First-principles data

RPBE//rev-vdW-DF2 predicts that the reaction Ti(N(CH3)2)Cl* → TiCl* + N(CH3)2* on Si/Ti-terminated Ti5Si3(0001) (remark: this method puts whole depositions too far uphill; the program warned about an electronic state) has a reaction energy for separately adsorbed reactants and products of 0.17 eV.